First-principles data

magnesium metasilicate (#12) / r²SCAN+D3(BJ)-ATM / wavenumber of the lowest-lying optical phonon at the Brillouin zone centre (negative if imaginary): 156.4 cm^-1
Mg2SbCl (#160) / DFT (PBEsol) / wavenumber of the lowest-lying optical phonon at the Brillouin zone centre (negative if imaginary): 53.79 cm^-1
MoLiCsS4 (#216) / DFT (PBEsol) / wavenumber of the lowest-lying optical phonon at the Brillouin zone centre (negative if imaginary): -64.19 cm^-1 / average electronic part of the relative permittivity: 3.736 / mean long-wavelength refractive index: 1.933 / birefringence (ne − no): 0.000
lanthanum copper oxysulfide (#129), -3% [110] uniaxial strain / DFT (PBEsol) / wavenumber of the lowest-lying optical phonon at the Brillouin zone centre (negative if imaginary): 65.59 cm^-1 / average electronic part of the relative permittivity: 7.614 / mean long-wavelength refractive index: 2.759
CaLi2RbSe4 (#107) / PET-OMat-S (machine-learned potential) / wavenumber of the lowest-lying optical phonon at the Brillouin zone centre (negative if imaginary): 43.94 cm^-1
ordered In0.125Ga0.125Al0.75N (#6) / PET-MAD-S 1.6 (machine-learned potential) / wavenumber of the lowest-lying optical phonon at the Brillouin zone centre (negative if imaginary): 104.0 cm^-1
ordered Ge0.125Si0.875 (#25), P = 2 GPa / GFN1-xTB (tight binding) / wavenumber of the lowest-lying optical phonon at the Brillouin zone centre (negative if imaginary): 88.82 cm^-1
TaBiBa2O6 (#38) / MACE-MPA-0 (machine-learned potential) / wavenumber of the lowest-lying optical phonon at the Brillouin zone centre (negative if imaginary): 13.70 cm^-1